## IGZO (P2/m, monoclinic), complex formed by an In monovacancy and Sn at the In position (V(In)–Sn(In)), Ga and Zn ordered in rows, charge -1, spin 1/2, on the In site with 6 O at a mean 2.19 Å and the In site with 6 O at a mean 2.19 Å, about C1 symmetry, nucleus: In with 6 O at 2.13 to 2.22 Å, 5.06 Å from the atom with the most spin
HSE06 hybrid DFT results
remark: the isotropic part lacks core polarization
isotropic ¹¹⁵In hyperfine coupling a: -6.10 MHz
axial ¹¹⁵In hyperfine coupling b (A∥ = a + 2b): 0.25 MHz

## bixbyite indium sesquioxide, complex formed by an In monovacancy and Ga at the In position (V(In)–Ga(In)), charge 0, spin 1/2, on the In site with 6 O at a mean 2.19 Å and the In site with 6 O at a mean 2.19 Å, about C1 symmetry, nucleus: In with 6 O at 2.13 to 2.45 Å, 2.45 Å from the atom with the most spin
DD-PBE0 on HSE06 geometries results
remark: the isotropic part lacks core polarization
isotropic ¹¹⁵In hyperfine coupling a: -31.4 MHz
axial ¹¹⁵In hyperfine coupling b (A∥ = a + 2b): 0.62 MHz